We ran r²SCAN+U on Si(i) in Na2SrMnV2O8 (space group P21/c) and found that its Δμ_tot of the cell upon incorporation of a single Si atom is 4 Bohr magnetons.

We ran DFT-r2SCAN on Si(i) in BaGdO2 (space group R-3m) and found that its Δμ_tot of the cell upon incorporation of a single Si atom is 0.45 Bohr magnetons.

We ran DFT-r2SCAN on Si(i) in V3Ga2C (space group P4132) and found that its Δμ_tot of the cell upon incorporation of a single Si atom is 0.00 Bohr magnetons.

When Si(i) in Zr2BN (space group Cmcm) is calculated with DFT-r2SCAN, the Δμ_tot of the cell upon incorporation of a single Si atom is 0.00 Bohr magnetons.

We ran DFT-r2SCAN on interstitial Si in UZrC2 (space group R-3m) and found that its Δμ_tot of the cell upon incorporation of a single Si atom is 0.47 Bohr magnetons.